{"formula": "reaction Pt(CH3)3(Cp)* → Pt(CH3)2(Cp)* + CH3* on Si-terminated PtSi(011) (axes b < a < c) precovered with 17.7 Pt per nm²", "case": "1.58 nm² cell", "xc": "harmonic transition-state theory on rev-vdW-DF2", "remark": "this method missed its lab check on clean surfaces' barriers; the barrier may be far too high, as the path may not begin at the reactant's lowest pose; may be too fast, as any rise to the separated fragments isn't counted", "log10 of the reaction probability per collision from the gas (300 °C)": 0.0}
{"formula": "amorphous ternary oxide containing gallium and zinc in a mole ratio of 5 to 1", "case": "Ga atom (bonded to 4 O; 3.99 Å from the defect) at an O vacancy (charge +2; the missing O was bonded to 3 Ga; nearest metals Ga at 1.9 Å, Ga at 2.2 Å, Ga at 2.3 Å, Ga at 3.0 Å and Ga at 3.5 Å)", "xc": "HSE06 on r²SCAN geometries", "remark": "such values missed their lab check; a learned potential made the glass", "quadrupole coupling C_Q of ⁷¹Ga [MHz]": -16.4}
{"formula": "initially bare TiN(100), then modified (N replaced by O: 1.4 per nm²)", "case": "recoil ejection of O from the surface, kick along the outward normal to the O atom, which has 5 O-Ti bonds to the surface and lies 0.14 Å below the highest atom, 0.71 nm² cell at 0 K, one trajectory after a recoil of 8.929 eV", "xc": "r²SCAN molecular dynamics", "magnetic moment within the O's atomic spheres (at 5.25 fs) [μB]": 0.00, "magnetic moment within the O's atomic spheres (at 10.77 fs) [μB]": 0.00, "magnetic moment within the O's atomic spheres (at 15.81 fs) [μB]": 0.00, "magnetic moment within the O's atomic spheres (at 22.83 fs) [μB]": 0.00, "magnetic moment within the O's atomic spheres (at 31.69 fs) [μB]": 0.79, "magnetic moment within the O's atomic spheres (at 41.08 fs) [μB]": 0.96}
{"formula": "Si0.5Ge0.5(100)-(2×1) slab whose dimer atoms each carry one H", "case": "Zn atom (in CH3Zn; bonded to C, and to Ge of the surface) of reacted ZnMe2 (split into CH3Zn (on Ge) and CH3 (on Si)), coverage 0.82 per nm²", "xc": "PBEsol ΔSCF on r²SCAN+rVV10 geometries", "remark": "not checked against measurements; one random arrangement of the alloy; other products may be lower", "core-level Zn 2p3/2 binding-energy shift (relative to Zn bonded to 2 C in gaseous ZnMe2) [eV]": -1.48}
{"formula": "CoF2 (110)", "case": "reaction CoCl* + F* → Co vacancy + CoFCl(g) at a top Co atom (originally bonded to 5 F), 1.25 nm² cell", "xc": "RPBE//r²SCAN+rVV10", "remark": "not checked against measurements; its electronic state is in doubt", "desorption energy of the etch product [eV]": 1.75}
{"formula": "interstitial H near the interface of GeO2 on Ge(001)", "case": "5.0 Å into the amorphous GeO2 from interface 1, bonded to 1 O at charge +1, bonded to 1 O at charge -1, Fermi level at the VBM of Ge, against H2 molecules", "xc": "DFT (r2SCAN)", "remark": "one site in one model; includes a wider rearrangement of the stack; the H stays a proton, with its electrons on the stack's own atoms; not converged with the cell's size; not checked against measurements", "formation energy (charge -1) [eV]": 0.57}
{"formula": "bare α-Al2O3(1-102)", "case": "C atom (bonded to 3 H and O) of intact adsorbed MeOH, coverage 0.82 per nm²", "xc": "r²SCAN+rVV10", "shortest bond length C-H [Å]": 1.09, "longest bond length C-H [Å]": 1.10, "bond length C-O [Å]": 1.44, "height above the adsorbate-free surface's top heavy atom [Å]": 2.3}
{"formula": "amorphous HfO2 with a surface OH density of 6.7 nm⁻²", "case": "surface Hf atom (bonded to 6 O, and to N of the adsorbate; 1.5 Å below the adsorbate-free surface's top heavy atom) beside reacted Al(NMe2)3 (turned into C6H19AlN3 (with H from the slab, on Hf and O)), coverage 0.84 per nm²", "xc": "HSE06 ΔSCF on r²SCAN+rVV10 geometries", "remark": "its lab check passed, but had no case like this; one small patch, and a learned potential made the glass; its calibration, in a metal, may not carry over; other products may be lower; less sure for a transition metal in a compound", "core-level Hf 4f7/2 binding energy (from the vacuum level of the adsorbate-free surface, calibrated to one measured line) [eV]": 21.12}
{"formula": "cubic Y2O3", "case": "silicon on the yttrium site neighboring germanium on the yttrium site, in its lowest form at each charge", "xc": "DD-r²SCAN", "remark": "its two charges lie on unlike sites or axes; not checked against measurements", "transition level above valence band (+2/0) [eV]": 4.17, "pressure coefficient of the transition level's height above the valence band (+2/0) [meV/GPa]": 45, "pressure coefficient of the transition level's depth below the conduction band (+2/0) [meV/GPa]": -16}
{"formula": "Al(CH3CH(CH2)CH3)F2* on Al/Ru-terminated RuAl(110)", "xc": "detailed balance with unit sticking on optB88-vdW//rev-vdW-DF2", "remark": "the same calculation in rev-vdW-DF2 missed its lab check on binding energies", "log10 of the desorption rate constant in s⁻¹ (200 °C)": -2.3, "log10 of the desorption rate constant in s⁻¹ (300 °C)": 1.2, "log10 of the desorption rate constant in s⁻¹ (400 °C)": 3.6}
{"formula": "Al(CH3)2Cp adsorbed on Al/Cu-terminated θ-CuAl2(101)", "xc": "r²SCAN+rVV10//rev-vdW-DF2", "remark": "the same calculation in rev-vdW-DF2 missed its lab check", "formation energy (against Al(CH3)2Cp(g)) [eV]": -1.45, "formation energy (against Al(s), CH4(g) and H2(g)) [eV]": 6.43}
{"formula": "one C atom on free-standing graphene with a four-atom hole (one C and its three neighbours)", "case": "where it lands", "xc": "HSE06-D3(BJ) on r²SCAN+rVV10 geometries", "remark": "bonds of the sheet break open", "net spin moment [μB]": 1}
{"formula": "dissociation of adsorbed Ti(CH3)Cl into adsorbed Ti(CH3) and Cl on Si/Ti-terminated C54 TiSi2(131) (a < b < c setting)", "xc": "RPBE//rev-vdW-DF2", "activation barrier from the adsorbed reactant [eV]": 1.29}
{"formula": "amorphous ternary oxide containing indium and zinc in a mole ratio of 1 to 3", "case": "Zn atom (bonded to 4 O; 3.78 Å from the defect) at interstitial H (charge +1; as a hydroxyl; nearest metals Zn at 2.2 Å, Zn at 2.5 Å, In at 2.7 Å, In at 2.8 Å and Zn at 2.8 Å)", "xc": "HSE06 on r²SCAN geometries", "remark": "such values missed their lab check; a learned potential made the glass", "quadrupole coupling C_Q of ⁶⁷Zn [MHz]": 15.7}
{"formula": "Ru", "sg": "P63/mmc", "case": "randomly placed F atoms on Ru sites, 3.1 per 100 lattice sites, atoms at rest, averaged over directions", "xc": "r²SCAN + Kubo-Greenwood on PBEsol geometries", "remark": "many defects may have changed form on relaxing", "residual resistivity [μΩ cm]": 24.9, "residual resistivity per defect concentration [μΩ cm per % of sites]": 8.0}
{"formula": "neutral F loss channel in DEA to gaseous ZrF4(AsH3) leaving ZrF3(AsH3)⁻ as a loosely bound complex", "xc": "PBE0-D3(BJ)//ωB97X-D3(BJ)", "remark": "not checked against measurements", "thermochemical threshold energy at 0 K [eV]": 5.82}